Formula & Case & Functional & Remark & Zero-point energy of the transition state minus that of the reactant state, with hydrogen [eV] & Change in forward barrier height due to zero-point energy, deuterated [eV] & Change in reverse barrier height due to zero-point energy, H case [eV] & Zero-point vibrational energy correction to the reverse activation barrier, deuterium isotope [eV] & Zero-point energy correction to the reaction energy, with hydrogen [eV] & ZPE correction to the reaction energy (D) [eV] \\
\hline
SiO₂ on Si₀.₇₅Ge₀.₂₅(001) pseudomorphic to Si & Si dangling bond (backed by two Si and one Ge, a centre of the Pb family) near the interface, 0.9 Å into the Si0.75Ge0.25 from interface 1, total charge +1, reaction: Si-H + H on an anion → bare Si + H2 & r2SCAN & one path at one site in one model; the reactants have a lower arrangement; a lower spin state wasn't relaxed; only H's modes are counted; the same calculation in HSE06 missed its lab check & -0.131 & -0.093 & 0.017 & 0.012 & -0.148 & -0.105 \\
near-interfacial V_O in an amorphous Al₂O₃/InGa₃Zn₂O₈ bilayer, both layers amorphous & 0.7 Å into the amorphous Al2O3 from interface 1, total charge 0, reaction: the O vacancy + H2 → 2 H on its cations & r2SCAN & one path at one site in one model; the reactants have a lower arrangement; only H's modes are counted; not checked against measurements & -0.023 & -0.016 & -0.049 & -0.035 & 0.026 & 0.019 \\
(110) silicon with a SiO₂ overlayer & Si dangling bond (backed by three Si, a centre of the Pb family) near the interface, 0.7 Å into the Si from interface 2, total charge 0, reaction: Si• + H2 → Si-H + H & r2SCAN & one path at one site in one model; the released atom ends up bonded, not free; only H's modes are counted; the same calculation in HSE06 missed its lab check & -0.145 & -0.103 & -0.143 & -0.101 & -0.002 & -0.001 \\
an O vacancy near the interface of HfO2/SiO2 on Si(001) & 0.8 Å into the amorphous SiO2 from interface 3, the second interface of SiO2 with HfO2, total charge +1, reaction: H in the O vacancy → the vacancy + H on a nearby anion & r2SCAN & one path at one site in one model; the products have a lower arrangement; only H's modes are counted; not checked against measurements & -0.092 & -0.065 & -0.162 & -0.115 & 0.070 & 0.050 \\
O vacancy near the amorphous Al₂O₃/β-Ga₂O₃(-201) interface & 3.3 Å into the β-Ga2O3 from interface 1, total charge +1, reaction: H in the O vacancy → the vacancy + H on a nearby anion & r2SCAN & one path at one site in one model; the products have a lower arrangement; only H's modes are counted; not checked against measurements & -0.046 & -0.033 & -0.181 & -0.128 & 0.135 & 0.096 \\
a Si dangling bond (backed by three Si) near the interface of Al2O3 on Si(001) & 0.5 Å into the Si from interface 2, the lower (001) face of Si against Al2O3, total charge +1, reaction: Si-H + H on an anion → bare Si + H2 & r2SCAN & one path at one site in one model; only H's modes are counted, with one too many at the saddle; the same calculation in HSE06 missed its lab check & -0.137 & -0.097 & 0.022 & 0.016 & -0.159 & -0.113 \\
Si dangling bond with two Ge back bonds and one Si back bond near the interface between a HfO₂/SiO₂ stack and Si₀.₇₅Ge₀.₂₅(001) strained to the Si lattice constant & 0.6 Å into the Si0.75Ge0.25 from interface 4, the lower (001) face of Si0.75Ge0.25 against SiO2, total charge 0, reaction: Si-H + NH3 → Si-NH2 + H2 & r2SCAN & one path at one site in one model; the bonds that change differ from those named; an end point may not be fully relaxed; more than one step, with one saddle converged; the path dips below its end; only H's modes are counted, with one too many at the saddle; not checked against measurements & -0.050 & -0.036 & 0.095 & 0.067 & -0.145 & -0.103 \\
normal O site near the interface of an amorphous Al₂O₃ film on amorphous InGaZnO₄ & 0.2 Å into the amorphous InGaZnO4 from interface 1, total charge +1, reaction: O-H → H on another O, sought towards the channel's middle & r2SCAN & one path at one site in one model; only H's modes are counted; not checked against measurements & -0.143 & -0.101 & -0.144 & -0.102 & 0.001 & 0.001 \\
As dangling bond (backed by two Ga and one As) near the interface of Al2O3 on As-terminated GaAs(001) & 1.2 Å into the GaAs from interface 1, the upper As-terminated (001) face of GaAs against Al2O3, total charge 0, reaction: As• + H2 → As-H + H & r2SCAN & one path at one site in one model; a route with other bond changes is lower; the released atom ends up bonded, not free; only H's modes are counted; not checked against measurements & -0.093 & -0.066 & -0.079 & -0.056 & -0.014 & -0.010 \\
a regular O atom near the interface of amorphous SiO2 on amorphous InGaZnO4 (model 2) & 3.0 Å into the amorphous SiO2 from interface 2, total charge +1, reaction: O-H → H on another O, sought towards the channel's middle & r2SCAN & one path at one site in one model; only H's modes are counted; not checked against measurements & -0.146 & -0.103 & -0.136 & -0.096 & -0.010 & -0.007 \\
an O vacancy near the interface of Hf0.5Zr0.5O2/SiO2 on Si(001) & 0.1 Å into the amorphous SiO2 from interface 2, the first interface of SiO2 with Hf0.5Zr0.5O2, total charge +2, reaction: H in the O vacancy + H on a nearby anion → the vacancy + H2 & r2SCAN & one path at one site in one model; only H's modes are counted, with one too many at the saddle; not checked against measurements & -0.080 & -0.057 & 0.036 & 0.025 & -0.116 & -0.082 \\
near-interfacial V_O in an amorphous Al₂O₃/InGaZn₄O₇ bilayer, both layers amorphous & 0.4 Å into the amorphous Al2O3 from interface 2, total charge +2, reaction: H in the O vacancy + H on a nearby anion → the vacancy + H2 & r2SCAN & one path at one site in one model; an end point may not be fully relaxed; more than one step, with one saddle converged; only H's modes are counted; not checked against measurements & -0.110 & -0.078 & -0.025 & -0.018 & -0.085 & -0.060 \\
non-defect Hf-O bond near the interface of a-In₂O₃ covered by a-HfO₂ & 1.5 Å into the amorphous HfO2 from interface 2, total charge 0, reaction: among the atoms of Hf-O + H2, a step that breaks In-O, In-O, In-O, In-O, In-O, O-Hf and H-H and forms In-O, In-O, In-O, In-O, In-O, In-O, In-O, O-H and O-H & r2SCAN & one path at one site in one model; a more direct path may be much lower; an end point may not be fully relaxed; may include a change elsewhere in the stack; more than one step, with one saddle converged; the path dips below its end; only H's modes are counted; not checked against measurements & -0.017 & -0.012 & -0.185 & -0.131 & 0.168 & 0.119 \\
Si dangling bond bonded to two C atoms and one N atom near the interface between nitrided SiO2 and 4H-SiC(11-20) & 0.6 Å into the 4H-SiC from interface 2, total charge +1, reaction: Si-H + H in a bond of the channel → bare Si + H2 & r2SCAN & one path at one site in one model; the bonds that change differ from those named; only H's modes are counted; the same calculation in HSE06 missed its lab check & -0.112 & -0.079 & -0.007 & -0.005 & -0.104 & -0.074 \\
O-vacancy defect near the interface between Si₄O₅N₂ and Si(001) & 0.8 Å into the amorphous Si4O5N2 from interface 1, total charge 0, reaction: among the atoms of Si-Si + H2, a step that breaks H-H and forms Si-H and Si-H & r2SCAN & one path at one site in one model; a more direct path may be much lower; only H's modes are counted; not checked against measurements & -0.037 & -0.026 & -0.100 & -0.071 & 0.063 & 0.045 \\
an N dangling bond (backed by two Ga and one Al) near the interface of Si3N4 on the polar faces of Al0.25Ga0.75N & 0.8 Å into the Al0.25Ga0.75N from interface 2, the N face, (000-1), of Al0.25Ga0.75N against Si3N4, total charge 0, reaction: N• + H2 → N-H + H & r2SCAN & one path at one site in one model; the released atom ends up bonded, not free; more than one step, with one saddle converged; only H's modes are counted; not checked against measurements & -0.046 & -0.033 & -0.204 & -0.144 & 0.157 & 0.111 \\